Relaxed structures from a DFT study of these cases:
- Ge on Ga's site with added H near the interface of Al2O3 on GaN(0001)
- Ge on Ga's site near the interface of Al2O3 on GaN(0001)

They can include metastable forms and reference structures, such as a clean host or a free molecule. Learned potentials proposed many of the starting structures, and made any amorphous part.

A periodic cell (Al52Ga74GeH4N75O79, charge -1), relaxed in HSE06:
285
Lattice="11.4785 0 0 -0.4415 11.47 0 -0.3313 -0.3754 23.6772" pbc="T T T"
N 7.862 5.505 0.04
N 0.79 10.093 0.025
N 8.737 2.466 0.102
N 2.525 4.017 0.068
N 10.954 4.796 0.115
N 6.96 8.557 0.141
N 6.535 0.179 0.214
N 0.333 1.698 0.175
N 4.748 6.271 0.165
N 1.682 7.069 0.244
N 3.904 9.368 0.18
N 10.046 7.837 0.28
N 9.15 10.893 0.271
Ga 5.159 1.491 0.665
Ga 2.157 2.206 0.684
Ga 7.353 3.747 0.674
Ga 4.308 4.477 0.75
Ga 2.544 10.634 0.73
Ga 8.293 0.74 0.834
Ga 10.471 3.021 0.759
Ga 1.223 5.252 0.799
Ga 9.578 6.012 0.802
Ga 6.553 6.756 0.772
Ga 3.478 7.577 0.813
Ga 0.341 8.362 0.826
Ga 5.67 9.836 0.816
Ga 10.962 11.348 0.78
Ga 8.683 9.083 0.871
N 5.188 1.457 2.647
N 2.116 2.222 2.644
N 10.495 2.994 2.701
N 7.394 3.744 2.669
N 4.307 4.5 2.708
N 1.226 5.278 2.739
N 9.614 6.03 2.749
N 6.529 6.795 2.727
N 3.435 7.566 2.743
N 5.655 9.866 2.745
N 2.545 10.635 2.687
N 10.948 11.391 2.715
N 8.278 0.71 2.753
N 0.354 8.342 2.754
N 8.721 9.09 2.784
Ga 3.432 0.956 3.32
Ga 0.355 1.724 3.324
Ga 5.64 3.227 3.333
Ga 3.876 9.361 3.349
Ga 6.504 0.197 3.362
Ga 8.726 2.496 3.365
Ga 2.547 3.991 3.36
Ga 10.941 4.764 3.39
Ga 7.843 5.512 3.363
Ga 4.762 6.282 3.36
Ga 1.671 7.06 3.399
Ga 10.063 7.818 3.393
Ga 6.957 8.577 3.402
Ga 0.795 10.128 3.378
Ga 9.161 10.89 3.357
N 6.509 0.192 5.306
N 3.425 0.965 5.265
N 0.353 1.738 5.259
N 8.743 2.481 5.317
N 5.646 3.235 5.291
N 2.539 4.005 5.315
N 10.944 4.768 5.339
N 7.858 5.531 5.312
N 4.761 6.296 5.31
N 1.66 7.07 5.346
N 10.077 7.83 5.341
N 6.968 8.591 5.34
N 3.881 9.35 5.284
N 0.784 10.14 5.308
N 9.144 10.88 5.28
Ga 11.348 -0.04 5.888
Ga 4.315 4.507 5.931
Ga 2.567 10.644 5.913
Ga 8.285 0.689 5.955
Ga 5.179 1.456 5.952
Ga 2.1 2.213 5.961
Ga 10.514 2.975 5.981
Ga 7.411 3.749 5.951
Ga 1.224 5.284 5.997
Ga 9.622 6.048 5.976
Ga 6.532 6.803 5.953
Ga 3.434 7.578 5.955
Ga 0.356 8.374 6.007
Ga 8.747 9.105 5.968
Ga 5.634 9.877 5.956
N 11.249 0.018 7.765
N 2.632 10.628 7.819
N 8.256 0.69 7.904
N 5.162 1.464 7.897
N 2.092 2.205 7.921
N 10.521 2.984 7.94
N 7.418 3.756 7.898
N 4.312 4.515 7.873
N 9.625 6.058 7.925
N 6.545 6.816 7.896
N 3.435 7.574 7.904
N 8.773 9.097 7.918
N 5.658 9.876 7.901
N 1.221 5.292 7.966
N 0.383 8.426 7.971
Ga 6.495 0.209 8.548
Ga 8.743 2.461 8.527
Ga 5.638 3.238 8.502
Ga 2.564 3.981 8.542
Ga 4.772 6.301 8.494
Ga 6.996 8.617 8.515
Ga 3.884 9.364 8.53
Ga 9.174 10.902 8.549
Ga 3.405 0.914 8.585
Ga 0.34 1.649 8.614
Ga 10.911 4.767 8.585
Ga 7.858 5.54 8.557
Ga 1.675 7.101 8.599
Ga 10.103 7.832 8.604
Ge 0.806 10.307 8.692
N 5.637 3.247 10.429
N 4.791 6.311 10.419
N 6.499 0.239 10.499
N 8.744 2.451 10.467
N 2.605 3.948 10.51
N 7.818 5.522 10.52
N 7.013 8.657 10.45
N 3.871 9.367 10.48
N 9.246 10.878 10.51
N 3.409 0.894 10.555
N 0.343 1.616 10.631
N 10.88 4.732 10.564
N 1.707 6.99 10.582
N 10.088 7.731 10.561
N 0.84 9.89 10.92
Ga 7.396 3.708 11.048
Ga 1.232 5.186 11.016
Ga 5.649 9.912 11.05
Ga 10.479 2.91 11.136
Ga 4.38 4.544 11.068
Ga 6.524 6.866 11.069
Ga 3.493 7.581 11.087
Ga 8.805 9.105 11.091
Ga 8.302 0.661 11.15
Ga 5.154 1.508 11.163
Ga 2.122 2.18 11.205
Ga 9.535 6.006 11.272
Ga 2.551 10.581 11.28
Ga -0.472 11.227 11.335
Ga 0.351 8.159 11.367
H 8.335 0.642 12.694
O 6.61 7.38 12.838
O 4.832 1.926 12.938
O 7.322 3.372 12.879
O 4.761 4.761 12.923
O 1.09 5.013 12.856
O 3.902 7.494 12.892
O 9.096 8.972 12.935
O 5.36 9.971 12.876
O 1.838 2.443 13.063
O 10.387 2.99 13.089
O 9.034 6.127 13.143
O -0.306 10.792 13.206
O 2.596 10.876 13.175
O 0.195 7.809 13.28
Al 5.606 3.297 13.74
Al 8.168 7.677 13.667
Al 0.498 3.567 13.789
Al 5.319 8.357 13.803
Al 8.722 2.888 13.888
Al 4.036 6.057 13.918
Al 4.214 10.858 13.942
Al 0.832 6.338 13.988
Al 10.584 9.231 14.091
Al 1.139 11.166 14.351
Al 2.817 2.417 14.564
O 8.647 1.317 14.761
O -0.314 5.209 14.846
O 2.443 6.177 14.772
Al 9.322 5.724 14.916
O 6.976 8.606 14.863
O 5.512 0.463 15.027
O 4.115 3.588 15.018
O 4.287 9.396 14.983
O 5.096 6.84 15.062
O 9.603 7.605 15.129
O 0.426 0.798 15.239
O 6.643 2.967 15.232
O 8.957 4.006 15.191
O 3.008 0.798 15.305
O 0.723 9.649 15.269
O 9.446 10.236 15.266
Al 10.154 0.498 15.37
O 1.332 3.166 15.376
Al 7.01 1.164 15.59
O 7.524 5.925 15.695
Al 7.958 9.627 15.955
Al 6.502 7.311 16.128
Al 7.454 4.207 16.3
Al 4.476 0.847 16.509
Al 2.428 6.482 16.514
Al -0.165 5.051 16.637
O 7.229 11.077 16.556
Al 0.616 1.979 16.661
Al 4.343 3.954 16.744
Al 4.072 9.15 16.666
O 10.308 1.448 16.849
O 0.753 6.476 16.886
O 2.586 8.209 16.856
Al 0.976 9.093 16.904
O 9.733 5.815 16.992
Al 9.603 7.597 17.024
O 7.958 8.272 17.108
O 6.137 1.432 17.207
O 3.814 2.374 17.326
O 5.917 4.507 17.389
O 3.233 5.213 17.432
O 5.321 8.041 17.355
O -0.014 3.554 17.532
O 10.772 8.87 17.452
O 3.97 10.746 17.464
O 8.495 3.813 17.788
Al 9.54 2.449 18.037
Al 7.131 0.354 18.07
O 1.481 1.415 18.168
O 1.55 9.856 18.485
Al 9.06 5.35 18.71
O 8.478 1.169 18.758
Al 3.302 2.33 19.011
O 9.691 7.216 19.026
Al 5.064 7.676 19.069
Al 10.264 9.29 19.125
Al 1.519 -0.022 19.219
Al 5.89 4.639 19.211
O 5.897 10.785 19.25
O -0.642 11.011 19.316
Al 0.303 3.452 19.392
O 2.13 3.685 19.375
Al 2.924 5.324 19.378
O 4.645 6.013 19.431
O 3.739 8.809 19.427
O 8.676 10.114 19.363
Al 4.079 10.648 19.356
O 10.537 2.193 19.514
O 10.7 4.95 19.475
O 1.666 6.645 19.46
O 3.39 0.6 19.605
Al 9.847 0.491 19.678
O 4.807 3.281 19.696
O 7.532 5.204 19.715
Al 1.935 8.446 19.655
Al -0.202 6.662 19.821
O 6.489 8.094 19.942
Al 7.105 9.683 19.864
O 0.111 8.499 20.089
O 1.574 -0.281 21.136
O 6.728 2.101 21.347
O 0.528 3.613 21.316
O 3.042 5.145 21.305
O 3.97 10.62 21.319
O 9.306 0.627 21.408
O 3.394 2.287 21.539
O 5.804 4.782 21.538
O 2.035 8.653 21.469
Al 5.238 2.952 21.569
O 8.958 3.861 21.585
O 10.784 6.322 21.561
O 7.233 9.756 21.631
Al 3.16 0.456 21.671
Al 7.6 5.133 21.66
O 8.017 6.923 21.725
O 4.823 7.645 21.741
O 10.019 9.263 21.733
Al 0.471 9.592 21.762
Al 8.342 2.139 21.898
Al 2.231 3.65 21.857
Al 10.604 4.523 21.908
Al 6.626 8.067 21.888
Al 4.475 5.9 21.984
Al 3.659 9.005 22.006
Al 9.625 7.527 22.135
Al 8.755 10.475 22.133
H -0.023 1.308 22.834
H 6.235 -0.228 22.872
H 1.346 6.717 22.904
N 3.091 0.519 23.638
N 5.256 2.875 23.645

A periodic cell (Al52Ga74GeH4N75O79, net moment 1 μB), relaxed in HSE06:
285
Lattice="11.4785 0 0 -0.4415 11.47 0 -0.3313 -0.3754 23.6772" pbc="T T T"
N 7.862 5.5 0.036
N 0.794 10.09 0.034
N 8.741 2.459 0.111
N 2.526 4.007 0.074
N 10.955 4.788 0.123
N 6.962 8.557 0.149
N 6.54 0.175 0.232
N 0.337 1.69 0.191
N 4.748 6.268 0.166
N 3.905 9.367 0.183
N 1.684 7.064 0.252
N 10.045 7.835 0.287
N 9.156 10.891 0.278
Ga 5.16 1.487 0.669
Ga 2.159 2.196 0.698
Ga 7.354 3.741 0.67
Ga 4.311 4.471 0.746
Ga 2.546 10.63 0.737
Ga 8.3 0.733 0.848
Ga 10.476 3.011 0.768
Ga 1.226 5.245 0.799
Ga 9.576 6.006 0.798
Ga 6.556 6.753 0.768
Ga 3.481 7.576 0.816
Ga 0.342 8.358 0.829
Ga 5.668 9.831 0.824
Ga 10.966 11.341 0.793
Ga 8.685 9.086 0.88
N 5.185 1.446 2.661
N 2.113 2.205 2.671
N 10.502 2.975 2.72
N 7.395 3.733 2.671
N 4.307 4.493 2.709
N 1.228 5.267 2.741
N 6.531 6.79 2.728
N 2.542 10.626 2.705
N 10.953 11.378 2.737
N 8.289 0.695 2.776
N 9.612 6.019 2.75
N 3.437 7.566 2.755
N 0.353 8.333 2.766
N 8.723 9.094 2.805
N 5.648 9.858 2.761
Ga 3.433 0.94 3.337
Ga 5.64 3.219 3.328
Ga 6.508 0.189 3.363
Ga 0.354 1.702 3.354
Ga 8.725 2.489 3.366
Ga 2.55 3.98 3.356
Ga 10.941 4.752 3.382
Ga 7.84 5.501 3.356
Ga 4.764 6.275 3.353
Ga 1.673 7.046 3.389
Ga 10.057 7.805 3.385
Ga 6.955 8.57 3.401
Ga 3.87 9.36 3.367
Ga 0.796 10.116 3.385
Ga 9.178 10.887 3.393
N 6.52 0.183 5.316
N 3.423 0.934 5.308
N 0.348 1.691 5.321
N 8.739 2.471 5.324
N 5.643 3.224 5.293
N 2.54 3.986 5.318
N 10.943 4.748 5.339
N 7.849 5.518 5.312
N 4.759 6.29 5.31
N 1.662 7.047 5.345
N 10.065 7.809 5.345
N 6.965 8.589 5.346
N 3.864 9.359 5.328
N 0.784 10.107 5.338
N 9.188 10.882 5.35
Ga 5.189 1.449 5.944
Ga 7.406 3.739 5.949
Ga 4.315 4.5 5.924
Ga 6.53 6.795 5.948
Ga 3.435 7.564 5.948
Ga 11.393 -0.085 5.967
Ga 8.289 0.685 5.958
Ga 2.105 2.206 5.969
Ga 10.506 2.963 5.974
Ga 1.223 5.26 5.982
Ga 9.611 6.021 5.962
Ga 0.345 8.326 5.962
Ga 8.741 9.091 5.969
Ga 5.635 9.873 5.954
Ga 2.541 10.629 5.951
N 8.302 0.668 7.916
N 5.168 1.443 7.896
N 2.095 2.204 7.935
N 10.521 2.942 7.94
N 7.414 3.74 7.903
N 4.312 4.512 7.871
N 9.616 6.028 7.918
N 6.54 6.816 7.895
N 3.425 7.574 7.901
N 8.761 9.092 7.924
N 5.619 9.888 7.906
N 2.474 10.611 7.945
N 1.211 5.274 7.958
N 0.361 8.376 7.961
N -0.474 11.334 7.97
Ga 8.736 2.455 8.542
Ga 5.633 3.235 8.505
Ga 2.57 3.989 8.544
Ga 4.772 6.296 8.491
Ga 6.968 8.616 8.515
Ga 3.87 9.349 8.546
Ga 6.513 0.204 8.558
Ga 3.421 0.952 8.591
Ga 0.357 1.686 8.641
Ga 10.905 4.746 8.584
Ga 7.843 5.53 8.558
Ga 1.691 7.051 8.585
Ga 10.046 7.79 8.594
Ge 0.79 10.088 8.608
Ga 9.178 10.871 8.585
N 5.63 3.258 10.432
N 4.781 6.323 10.415
N 6.986 8.673 10.448
N 6.487 0.253 10.506
N 3.399 0.931 10.539
N 8.74 2.458 10.479
N 2.601 3.98 10.506
N 7.813 5.537 10.522
N 10.068 7.758 10.542
N 3.85 9.378 10.48
N 0.802 10.028 10.508
N 9.218 10.886 10.525
N 0.345 1.638 10.631
N 10.874 4.747 10.559
N 1.697 7.034 10.564
Ga 1.222 5.214 11.01
Ga 7.391 3.723 11.052
Ga 4.377 4.56 11.077
Ga 6.511 6.875 11.071
Ga 3.493 7.587 11.093
Ga 8.767 9.111 11.098
Ga 5.633 9.928 11.068
Ga 8.278 0.679 11.172
Ga 5.151 1.529 11.172
Ga 2.124 2.222 11.208
Ga 10.47 2.935 11.151
Ga 2.556 10.624 11.205
Ga 9.53 6.019 11.282
Ga 0.331 8.219 11.259
Ga -0.522 11.286 11.294
H 8.324 0.626 12.71
O 1.097 5.027 12.841
O 6.583 7.401 12.833
O 4.788 1.939 12.944
O 7.311 3.368 12.874
O 4.767 4.779 12.926
O 3.885 7.515 12.891
O 9.077 8.961 12.923
O 5.322 10.005 12.88
O 1.839 2.457 13.044
O 10.393 3.004 13.087
O 9.027 6.14 13.142
O -0.222 10.677 13.06
O 2.551 10.83 13.082
O 0.229 7.847 13.163
Al 5.6 3.306 13.75
Al 8.138 7.676 13.666
Al 0.511 3.585 13.793
Al 5.295 8.394 13.809
Al 8.719 2.909 13.889
Al 4.036 6.079 13.918
Al 0.84 6.372 13.946
Al 4.156 10.905 13.948
Al 10.571 9.193 14.072
Al 1.129 11.129 14.301
Al 2.848 2.392 14.522
O 8.654 1.336 14.749
O -0.288 5.232 14.832
O 2.434 6.197 14.759
Al 9.337 5.745 14.921
O 6.969 8.629 14.852
O 5.537 0.476 15.012
O 4.123 3.579 15.005
O 4.25 9.43 14.977
O 5.087 6.874 15.059
O 9.647 7.632 15.105
O 3.053 0.732 15.205
O 0.415 0.777 15.157
O 6.657 2.98 15.226
O 8.968 4.029 15.181
O 0.704 9.621 15.229
O 9.447 10.253 15.203
Al 10.143 0.508 15.364
O 1.361 3.133 15.355
Al 7.026 1.177 15.589
O 7.525 5.95 15.666
Al 7.971 9.643 15.933
Al 6.503 7.332 16.125
Al 7.461 4.227 16.292
Al 4.508 0.84 16.502
Al 2.425 6.491 16.508
O 7.267 11.098 16.548
Al 0.629 1.973 16.63
Al -0.16 5.072 16.636
Al 4.346 3.953 16.732
Al 4.07 9.16 16.665
O 10.334 1.451 16.829
O 2.587 8.217 16.839
O 0.748 6.506 16.889
Al 0.972 9.087 16.886
O 9.729 5.83 16.956
Al 9.615 7.613 17.027
O 7.97 8.283 17.078
O 6.155 1.434 17.203
O 3.818 2.359 17.29
O 5.921 4.515 17.374
O 3.23 5.211 17.411
O 5.328 8.058 17.351
O 10.763 8.904 17.436
O -0.004 3.559 17.504
O 3.98 10.754 17.462
O 8.511 3.823 17.77
Al 9.568 2.462 18.02
Al 7.156 0.362 18.07
O 1.503 1.389 18.111
O 1.548 9.851 18.468
O 8.503 1.186 18.745
Al 9.061 5.359 18.697
Al 3.306 2.324 18.981
O 9.695 7.218 18.996
Al 5.068 7.684 19.067
Al 10.274 9.313 19.118
Al 1.532 -0.022 19.201
Al 5.891 4.643 19.202
O 5.91 10.797 19.247
O 2.135 3.678 19.349
O -0.632 11.026 19.312
Al 0.311 3.474 19.381
O 10.71 4.964 19.438
Al 2.929 5.322 19.374
O 4.646 6.016 19.415
O 3.741 8.818 19.42
O 8.682 10.124 19.362
Al 4.091 10.655 19.359
O 10.564 2.203 19.497
O 1.672 6.645 19.455
O 3.391 0.603 19.596
Al 1.938 8.449 19.648
Al 9.861 0.508 19.68
O 4.806 3.279 19.674
O 7.536 5.206 19.704
Al -0.2 6.668 19.812
O 6.491 8.104 19.941
Al 7.113 9.692 19.87
O 0.109 8.501 20.077
O 1.581 -0.283 21.131
O 6.733 2.104 21.345
O 0.536 3.634 21.306
O 3.048 5.136 21.298
O 3.974 10.623 21.318
O 9.316 0.634 21.409
O 3.401 2.286 21.542
O 5.805 4.78 21.527
O 2.036 8.653 21.466
Al 5.239 2.949 21.559
O 8.964 3.861 21.583
O 10.775 6.318 21.551
O 7.242 9.759 21.637
Al 3.161 0.457 21.673
Al 7.602 5.133 21.651
O 8.017 6.923 21.724
O 4.826 7.645 21.741
O 10.027 9.264 21.739
Al 0.475 9.595 21.764
Al 8.345 2.14 21.903
Al 2.235 3.646 21.861
Al 10.607 4.522 21.919
Al 6.629 8.071 21.89
Al 4.477 5.899 21.982
Al 3.66 9.006 22.006
Al 9.625 7.527 22.139
Al 8.765 10.479 22.137
H -0.017 1.295 22.849
H 6.245 -0.233 22.89
H 1.35 6.716 22.911
N 3.093 0.514 23.647
N 5.258 2.869 23.646

A periodic cell (Al52Ga74GeH5N75O79), relaxed in r2SCAN:
286
Lattice="11.4785 0 0 -0.4415 11.47 0 -0.3313 -0.3754 23.6772" pbc="T T T"
N 7.863 5.5 0.038
N 0.793 10.09 0.03
N 8.739 2.462 0.105
N 2.525 4.01 0.08
N 10.953 4.791 0.124
N 6.964 8.555 0.146
N 6.538 0.176 0.221
N 0.335 1.693 0.183
N 4.749 6.267 0.165
N 1.684 7.064 0.245
N 3.906 9.366 0.185
N 10.045 7.834 0.286
N 9.152 10.89 0.279
Ga 5.16 1.488 0.667
Ga 2.158 2.198 0.697
Ga 7.355 3.741 0.673
Ga 4.313 4.47 0.749
Ga 2.546 10.63 0.735
Ga 8.297 0.737 0.842
Ga 10.473 3.013 0.765
Ga 1.223 5.248 0.803
Ga 9.576 6.008 0.805
Ga 6.556 6.752 0.77
Ga 3.481 7.573 0.813
Ga 0.342 8.358 0.825
Ga 5.672 9.832 0.818
Ga 10.965 11.342 0.787
Ga 8.685 9.082 0.88
N 5.186 1.447 2.655
N 2.111 2.208 2.666
N 10.501 2.979 2.715
N 7.397 3.734 2.673
N 4.309 4.492 2.71
N 1.226 5.272 2.744
N 6.531 6.788 2.729
N 3.435 7.561 2.75
N 2.544 10.626 2.698
N 10.95 11.38 2.728
N 8.283 0.7 2.767
N 9.614 6.021 2.757
N 0.354 8.333 2.759
N 8.725 9.087 2.801
N 5.654 9.859 2.753
Ga 3.433 0.942 3.331
Ga 0.351 1.704 3.347
Ga 5.641 3.218 3.332
Ga 6.505 0.19 3.362
Ga 8.727 2.489 3.369
Ga 2.548 3.984 3.355
Ga 10.942 4.752 3.39
Ga 7.842 5.502 3.362
Ga 4.763 6.274 3.355
Ga 1.67 7.052 3.399
Ga 10.065 7.808 3.396
Ga 6.957 8.569 3.4
Ga 3.875 9.355 3.354
Ga 0.795 10.116 3.378
Ga 9.169 10.886 3.378
N 6.511 0.183 5.311
N 3.423 0.938 5.289
N 0.344 1.694 5.303
N 8.743 2.471 5.325
N 5.645 3.222 5.294
N 2.538 3.995 5.311
N 10.944 4.748 5.344
N 7.854 5.518 5.315
N 4.76 6.287 5.308
N 6.966 8.583 5.342
N 3.877 9.347 5.301
N 0.785 10.116 5.317
N 9.163 10.877 5.319
N 1.656 7.059 5.353
N 10.077 7.816 5.352
Ga 11.37 -0.089 5.935
Ga 4.315 4.497 5.925
Ga 6.53 6.792 5.949
Ga 3.435 7.564 5.948
Ga 2.553 10.62 5.923
Ga 8.281 0.684 5.955
Ga 5.179 1.446 5.954
Ga 2.102 2.208 5.959
Ga 10.513 2.959 5.989
Ga 7.409 3.737 5.955
Ga 1.223 5.27 5.99
Ga 9.618 6.028 5.971
Ga 0.353 8.357 6.008
Ga 8.741 9.09 5.968
Ga 5.637 9.869 5.951
N 8.279 0.671 7.909
N 5.154 1.44 7.9
N 2.101 2.233 7.902
N 7.419 3.738 7.905
N 4.318 4.507 7.868
N 9.627 6.038 7.922
N 6.541 6.806 7.894
N 3.432 7.559 7.897
N 8.752 9.076 7.918
N 5.636 9.877 7.9
N 2.557 10.574 7.863
N 10.896 11.331 7.873
N 10.535 2.934 7.951
N 1.211 5.296 7.963
N 0.38 8.45 7.992
Ga 8.747 2.449 8.544
Ga 5.631 3.222 8.507
Ga 2.568 3.994 8.532
Ga 4.772 6.287 8.489
Ga 6.973 8.605 8.515
Ga 3.883 9.336 8.528
Ga 6.498 0.204 8.556
Ga 3.377 0.922 8.601
Ga 0.387 1.62 8.649
Ga 10.909 4.74 8.582
Ga 7.853 5.53 8.557
Ga 1.675 7.094 8.587
Ga 10.082 7.815 8.593
Ga 9.154 10.863 8.562
Ge 0.832 10.286 8.675
H 1.617 0.293 9.309
N 5.633 3.253 10.435
N 4.778 6.317 10.412
N 6.985 8.664 10.447
N 6.497 0.246 10.505
N 8.734 2.452 10.483
N 2.598 3.963 10.498
N 7.811 5.532 10.519
N 10.061 7.744 10.543
N 3.848 9.372 10.471
N 9.224 10.879 10.511
N 3.44 0.928 10.572
N 10.871 4.745 10.559
N 1.698 7.013 10.566
N 0.789 9.953 10.604
N 0.317 1.65 10.668
Ga 1.225 5.2 11.004
Ga 7.39 3.719 11.05
Ga 4.372 4.552 11.068
Ga 6.507 6.867 11.071
Ga 3.487 7.583 11.088
Ga 8.771 9.107 11.091
Ga 5.63 9.924 11.06
Ga 8.288 0.665 11.174
Ga 5.168 1.523 11.189
Ga 2.123 2.199 11.204
Ga 10.461 2.938 11.158
Ga 2.545 10.613 11.216
Ga 9.527 6.015 11.274
Ga 0.327 8.19 11.273
Ga -0.515 11.274 11.31
H 8.331 0.597 12.708
O 1.105 5.022 12.839
O 6.577 7.389 12.834
O 7.319 3.376 12.879
O 4.77 4.78 12.913
O 3.875 7.509 12.89
O 9.072 8.963 12.921
O 5.323 10.002 12.875
O 4.803 1.937 12.967
O 1.846 2.452 13.046
O 10.391 3.013 13.098
O 9.028 6.133 13.137
O -0.248 10.699 13.093
O 2.55 10.829 13.095
O 0.218 7.839 13.177
Al 5.61 3.319 13.75
Al 8.134 7.675 13.661
Al 0.517 3.58 13.792
Al 5.288 8.389 13.806
Al 8.727 2.911 13.894
Al 4.027 6.067 13.918
Al 0.84 6.368 13.945
Al 4.162 10.907 13.944
Al 10.565 9.195 14.075
Al 1.13 11.137 14.306
Al 2.858 2.401 14.522
O 8.653 1.335 14.752
O -0.29 5.235 14.835
O 2.429 6.195 14.766
Al 9.34 5.741 14.915
O 6.962 8.628 14.853
O 5.543 0.466 15.022
O 4.123 3.609 14.998
O 4.245 9.426 14.973
O 5.079 6.862 15.061
O 9.645 7.63 15.105
O 3.055 0.743 15.214
O 0.418 0.786 15.169
O 6.652 2.983 15.233
O 8.975 4.024 15.194
O 0.71 9.626 15.234
O 9.44 10.248 15.216
Al 10.144 0.505 15.368
O 1.368 3.143 15.361
Al 7.026 1.18 15.596
O 7.526 5.948 15.655
Al 7.957 9.646 15.943
Al 6.497 7.324 16.125
Al 7.461 4.228 16.296
Al 4.504 0.844 16.504
Al 2.421 6.496 16.512
Al 0.628 1.977 16.632
Al -0.163 5.072 16.638
O 7.259 11.102 16.565
Al 4.344 3.969 16.728
Al 4.068 9.164 16.663
O 10.328 1.443 16.841
O 2.586 8.22 16.848
O 0.745 6.505 16.906
Al 0.975 9.101 16.892
O 9.726 5.834 16.966
Al 9.616 7.619 17.023
O 7.966 8.279 17.084
O 6.148 1.448 17.214
O 3.814 2.373 17.279
O 5.325 8.06 17.35
O 5.921 4.531 17.373
O 3.228 5.219 17.418
O 10.765 8.909 17.437
O -0.013 3.557 17.507
O 3.976 10.758 17.464
O 8.504 3.825 17.779
Al 9.565 2.466 18.027
Al 7.148 0.376 18.085
O 1.51 1.393 18.112
O 1.555 9.86 18.474
Al 9.057 5.368 18.7
O 8.495 1.198 18.762
Al 3.297 2.325 18.968
O 9.694 7.234 19.009
Al 5.069 7.682 19.064
Al 10.264 9.306 19.121
Al 1.529 -0.018 19.205
Al 5.89 4.644 19.202
O 2.131 3.681 19.347
O 5.905 10.803 19.255
O -0.633 11.024 19.311
Al 0.308 3.478 19.387
O 10.707 4.968 19.445
Al 2.926 5.324 19.375
O 4.646 6.017 19.424
O 3.746 8.818 19.426
O 8.676 10.129 19.353
Al 4.09 10.659 19.362
O 10.567 2.202 19.505
O 1.674 6.647 19.461
O 3.393 0.61 19.601
Al 9.861 0.507 19.68
O 4.803 3.277 19.669
O 7.533 5.215 19.707
Al 1.943 8.451 19.65
Al -0.195 6.673 19.817
O 6.498 8.097 19.935
Al 7.109 9.691 19.864
O 0.114 8.509 20.079
O 1.578 -0.276 21.136
O 6.729 2.09 21.338
O 0.534 3.631 21.312
O 3.042 5.139 21.302
O 3.977 10.627 21.325
O 9.32 0.633 21.412
O 5.804 4.775 21.529
O 2.039 8.655 21.47
O 3.4 2.291 21.551
Al 5.237 2.943 21.554
O 8.962 3.861 21.578
O 10.784 6.322 21.557
O 7.236 9.761 21.634
Al 3.162 0.463 21.674
Al 7.601 5.134 21.651
O 8.02 6.923 21.724
O 4.828 7.645 21.741
O 10.021 9.266 21.734
Al 0.474 9.595 21.761
Al 8.345 2.137 21.894
Al 2.232 3.648 21.869
Al 10.606 4.524 21.92
Al 6.63 8.071 21.886
Al 4.476 5.899 21.981
Al 3.664 9.007 22.008
Al 9.627 7.529 22.138
Al 8.76 10.48 22.139
H -0.017 1.299 22.838
H 6.241 -0.228 22.877
H 1.35 6.712 22.902
N 3.091 0.515 23.646
N 5.26 2.869 23.645
